DFT results

Ti2AgB2 (space group Cmmm)
functional: AM05
density of states within about 0.2 eV of the Fermi level: 0.511 states/eV per atom

Ir2PtCu2Al3 (space group Cmm2)
functional: HSE12s
remark: doubtful: the k-mesh, or the interpolation on it, may be too coarse
density of states within about 0.2 eV of the Fermi level: 0.277 states/eV per atom

PtRh3 (space group Cmmm)
functional: OFR2
density of states within about 0.2 eV of the Fermi level: 1.475 states/eV per atom
mean Fermi velocity: 4.118 10⁵ m/s

ScTiCo4 (space group F-43m), lattice parameters set to ScHfCo4 values
functional: r2SCAN+rVV10
remark: doubtful
density of states within about 0.2 eV of the Fermi level: 0.852 states/eV per atom
spin polarisation near the Fermi level: -28.84 %
largest spin moment on one atom: 1.495 μB

Ga4AlNSb4 (space group R3m)
functional: r2SCAN meta-GGA
density of states within about 0.2 eV of the Fermi level: 0.120 states/eV per atom

CuIn4 (space group Pm-3m)
functional: HSEsol
remark: doubtful
density of states within about 0.2 eV of the Fermi level: 0.364 states/eV per atom

Zr2N (space group I41/amd), +1.5% biaxial strain in the (001) plane
functional: r2SCAN+SOC
density of states within about 0.2 eV of the Fermi level: 0.442 states/eV per atom
energy relative to the unstrained cell: 8.183 meV/atom
mean in-plane stress, positive in tension: 5.062 GPa

Sr2PtCu (space group R3m)
functional: DFT-LDA
density of states within about 0.2 eV of the Fermi level: 0.684 states/eV per atom
mean Fermi velocity: 4.136 10⁵ m/s

IrSnTe4 (space group C2/m), +1.5% uniaxial strain along [001]
functional: DFT (PBEsol)
density of states within about 0.2 eV of the Fermi level: 0.407 states/eV per atom
energy relative to the unstrained cell: 1.583 meV/atom
uniaxial stress, positive in tension: 1.248 GPa

TiPdZnAl (space group F-43m)
functional: HSE03+SOC
density of states within about 0.2 eV of the Fermi level: 0.399 states/eV per atom
mean Fermi velocity: 5.006 10⁵ m/s

In4BiSb2Se (space group I-42m)
functional: r2SCAN meta-GGA
density of states within about 0.2 eV of the Fermi level: 0.254 states/eV per atom

Hf4AuGeC2 (space group P-6m2)
functional: DFT-LDA
remark: doubtful: the average over energy may be far from the value at the Fermi level itself, and can even change the other way
density of states within about 0.2 eV of the Fermi level: 0.451 states/eV per atom

TiW3 (space group P4/mmm)
functional: LAK
density of states within about 0.2 eV of the Fermi level: 0.905 states/eV per atom
mean Fermi velocity: 4.790 10⁵ m/s

Fe5Ni (space group P4/mmm)
functional: r2SCAN meta-GGA
remark: not the ground state
density of states within about 0.2 eV of the Fermi level: 0.682 states/eV per atom
spin polarisation near the Fermi level: -61.26 %
largest spin moment on one atom: 2.882 μB

VS2 (space group R-3m), +1.6% biaxial strain in the (0001) plane
functional: rVV10
density of states within about 0.2 eV of the Fermi level: 0.533 states/eV per atom
mean Fermi velocity: 2.995 10⁵ m/s
spin polarisation near the Fermi level: 2.59 %
largest spin moment on one atom: 0.621 μB
energy relative to the unstrained cell: 2.016 meV/atom
mean in-plane stress, positive in tension: 1.607 GPa

CoMn3Ni4 (space group P4/mmm), under uniaxial strain of +1.6% in the [110] direction
functional: DFT-LDA
remark: not the ground state
density of states within about 0.2 eV of the Fermi level: 1.532 states/eV per atom
spin polarisation near the Fermi level: 0.77 %
largest spin moment on one atom: 1.643 μB

LaAu2ZnSi2 (space group P-3m1)
functional: HSE06 hybrid DFT
density of states within about 0.2 eV of the Fermi level: 0.361 states/eV per atom

Ge6SiC (space group P3m1), +1.5% (0001) biaxial strain, out-of-plane dimension fixed
functional: r2SCAN meta-GGA
density of states within about 0.2 eV of the Fermi level: 0.059 states/eV per atom
energy relative to the unstrained cell: 5.601 meV/atom
mean in-plane stress, positive in tension: 2.935 GPa

Cr3N (space group P-6m2)
functional: WC
density of states within about 0.2 eV of the Fermi level: 1.245 states/eV per atom
mean Fermi velocity: 1.986 10⁵ m/s
spin polarisation near the Fermi level: -7.84 %
largest spin moment on one atom: 0.444 μB

CoNiB2 (space group Amm2)
functional: r2SCAN+rVV10
density of states within about 0.2 eV of the Fermi level: 0.480 states/eV per atom
mean Fermi velocity: 3.528 10⁵ m/s
Drude plasma energy (mean over directions): 5.024 eV
resistivity times mean free path, ρλ (mean over directions): 7.982 10⁻¹⁶ Ω m²

Cu2PdZn4 (space group I4/mmm)
functional: BEEF-vdW
density of states within about 0.2 eV of the Fermi level: 0.263 states/eV per atom

NbRuPdCu (space group Pmmm)
functional: r2SCAN meta-GGA
density of states within about 0.2 eV of the Fermi level: 0.260 states/eV per atom
mean Fermi velocity: 4.572 10⁵ m/s

Cd3GeN (space group Pm-3m)
functional: HSEsol
density of states within about 0.2 eV of the Fermi level: 0.389 states/eV per atom

IrIn6 (space group P4/mmm)
functional: LDA (VWN)
remark: doubtful
density of states within about 0.2 eV of the Fermi level: 0.491 states/eV per atom

ScTa3Zr2 (space group P-62m)
functional: DFT (PBEsol)
density of states within about 0.2 eV of the Fermi level: 1.262 states/eV per atom
Drude plasma energy (mean over directions): 3.647 eV
Drude plasma energy (in the basal plane): 3.567 eV
Drude plasma energy (along c): 3.801 eV
resistivity times mean free path, ρλ (mean over directions): 11.95 10⁻¹⁶ Ω m²
resistivity times mean free path, ρλ (in the basal plane): 12.99 10⁻¹⁶ Ω m²

MgCuNiAl (space group F-43m)
functional: DFT (PBEsol)
density of states within about 0.2 eV of the Fermi level: 0.358 states/eV per atom
mean Fermi velocity: 8.625 10⁵ m/s
shear modulus (Hill average): 57.13 GPa
Young's modulus (Hill average): 147.8 GPa
elastic constant C11: 157.9 GPa
elastic constant C12: 99.71 GPa

Heusler MnCo2Si (space group Fm-3m), +4.5% biaxial strain in the (110) plane
functional: SCAN
density of states within about 0.2 eV of the Fermi level: 0.315 states/eV per atom
mean Fermi velocity: 5.302 10⁵ m/s
spin polarisation near the Fermi level: 85.21 %
largest spin moment on one atom: 3.235 μB
observed: unstrained MnCo2Si (Heusler, Fm-3m): ordered moment = 3.57 μB (for Mn)

HfZrSnTe6 (space group P3m1)
functional: DFT-LDA
density of states within about 0.2 eV of the Fermi level: 0.365 states/eV per atom

Ti3Ru4Al (space group R-3m)
functional: SCAN
density of states within about 0.2 eV of the Fermi level: 0.527 states/eV per atom

CaPdGa6 (space group P4/mmm)
functional: DFT-LDA
density of states within about 0.2 eV of the Fermi level: 0.250 states/eV per atom

W4Nb3Mo (space group Cm), +0.75% (001) biaxial strain
functional: r2SCAN+D3(BJ)
density of states within about 0.2 eV of the Fermi level: 0.462 states/eV per atom
energy relative to the unstrained cell: 2.313 meV/atom
mean in-plane stress, positive in tension: 3.033 GPa

Sr4PtAu (space group P4/mmm)
functional: DFT (PBEsol)
density of states within about 0.2 eV of the Fermi level: 0.613 states/eV per atom
shear modulus (Hill average): 9.69 GPa
Young's modulus (Hill average): 26.38 GPa
elastic constant C11: 45.20 GPa
elastic constant C12: 36.70 GPa
elastic constant C13: 13.37 GPa